According to r2SCAN meta-GGA, the orthorhombic GaNi9Sr2(111) surface [Cmmm] has a surface energy of 1.5 J m-2. According to r2SCAN meta-GGA, monoclinic AlBaGaO4 [C2] has an enthalpy of formation of -2.9 eV atom⁻¹. According to r2SCAN meta-GGA, monoclinic BaBi2Ga [C2/c] has an elongation of the equilibrium morphology of 1.51, a flatness of the equilibrium crystal shape of 1.082, a proportion of the equilibrium particle surface occupied by the dominant facet type of 29 %, a weighted surface energy of the Wulff shape of 0.32 J m-2, a formation energy of a 5 nm nanoparticle of -0.490 eV atom⁻¹ and a particle sphericity from the Wulff construction of 0.90. According to r2SCAN meta-GGA, the orthorhombic Hf6OZr3(201) surface [Cmc2_1] has a surface energy of 2.1 J m-2. At the r2SCAN meta-GGA level, a dilute Ti solute in Nb2GaC MAX phase [P63/mmc] shows a titanium heat of solution of -1.41 eV, an enthalpy of dissolution per Ti atom at saturation of 0.00 eV and a change in crystal volume on incorporating a single titanium impurity of 0.3 Å^3. According to r2SCAN meta-GGA, a neutral Ca-site vacancy in hexagonal CaCu4Pt [P-6m2] (Ca-rich chemical potentials) has a formation energy E_f of 3.4 eV. At the r2SCAN+rVV10 level, the trigonal FeI6Zr(10-12) surface [P-31c] shows a surface energy of 0.2 J m-2. According to r2SCANh, monoclinic CaFeLaMoO6 [Pc] has an enthalpy of formation of -2.7 eV atom⁻¹. According to r2SCAN meta-GGA, the hexagonal RuV3Zr2(20-21) surface [P6_3/mmc] has a surface energy of 2.4 J m-2. At the a fit to the RPA's screening (on r2SCAN's bands) level, calcite CCaO3 shows a screening parameter μ of 1.45 Å⁻¹. According to r2SCAN+rVV10, the tetragonal O4SnZr(114) surface [I4_1/a] has a surface energy of 1.5 J m-2. At the r2SCAN, harmonic level, tetragonal AgInS4Zn2 [I-42m] shows a lowest zone-center optical phonon frequency from r2SCAN (imaginary modes shown as negative) of 56 cm^-1, a highest zone-centre mode frequency from r²SCAN, neglecting LO–TO splitting of 334 cm^-1, an ω_min at cell-doubling q-points (r2SCAN, negative if imaginary) of 42 cm^-1, a r2SCAN most negative phonon frequency (0 if no imaginary modes) of 0 cm^-1, a maximum phonon frequency (r2SCAN) of 356 cm^-1 and a mode-averaged phonon frequency ω_avg from the r2SCAN meta-GGA of 192 cm^-1. According to r2SCAN meta-GGA, the mullite-type BiMn2O5(100) surface has a surface energy of 0.8 J m-2. According to HSE06 hybrid DFT, cubic ordered Ga0.875Al0.125As [F-43m] has a calculated E_g (with SOC) of 1.43 eV. According to r2SCAN+rVV10, triclinic Cd8Hg7PtS8Te8 [P1] (without spin polarization) has an average volume per atom of 29 Å^3/atom. At the r2SCAN meta-GGA level, a neutral Al-site vacancy in hexagonal Ag4Al6Sr [P-6m2] shows a change in total supercell magnetisation on introducing a vacancy of 0.00 Bohr magnetons. According to r2SCAN meta-GGA, the orthorhombic Ga2Ge3Sc3(010) surface [Cmcm] has a WF of 4.5 eV. At the r2SCAN+rVV10 level, K2NaGaP2 [Ibam] shows an enthalpy of formation of -0.6 eV atom⁻¹. At the DD-RSH-CAM level, Ca3BN3 [P4/mmm] shows a calculated E_gap of 1.8 eV. At the GGA-PBEsol level, hexagonal Pd5Sr [P6/mmm] shows a bulk modulus B of 130 GPa. At the the study of a defect (r2SCAN, against HSE06's band edges) level, Cr on V's site in Mg3V2O8 [Cmce] shows a defect formation energy at mid-gap under the most favorable growth conditions of 0.33 eV. At the r2SCAN meta-GGA level, the tetragonal Cu4Hf3(001) surface [I4/mmm] shows a surface energy of 2.0 J m-2. According to r2SCAN meta-GGA, the tetragonal Mo2O6V(110) surface [P4_2/mnm] has a WF of 5.1 eV. At the RPBE level, the tetragonal BaCu9Ge4(001) surface [I4/mcm] shows a H adsorption energy (RPBE) of -0.13 eV, a S adsorption energy (RPBE) of -0.99 eV and a RPBE adsorption energy of H relative to that of S of 0.86 eV. At the r2SCAN+U level, triclinic Bi25FeO39 [P1] shows a bulk modulus B of 49 GPa. According to r2SCAN meta-GGA, tetragonal AgPb2 [I4/mcm] (without spin polarization) has an average volume per atom of 26 Å^3/atom. At the r2SCAN+rVV10 level, the cubic EuLaMg4(100) surface [F-43m] shows a surface energy of 0.9 J m-2. At the r2SCAN meta-GGA level, the spinel CdS4Sc2(111) surface shows a surface energy of 0.8 J m-2. According to derived from HSE06, and from the study of doping limits (r2SCAN, against HSE06's band edges), wurtzite GaN [P63mc] has an energy difference between the n-type and p-type doping limits of 4.26 eV. At the r2SCAN meta-GGA level, a neutral O-site vacancy in monoclinic Al4O7Sr [C2/c] (O-rich chemical potentials) shows a formation energy E_f of 6.4 eV. According to the study of adsorption in the RPA (on RPBE's orbitals and structures), the tetragonal Al4Ta2Zr(101) surface [I4/mmm] has a ΔE_RPA(top − best non-top site) for CO of -0.03 eV. According to r2SCAN+rVV10, monoclinic AsGeSbZn [Cc] has a bulk modulus B of 63 GPa.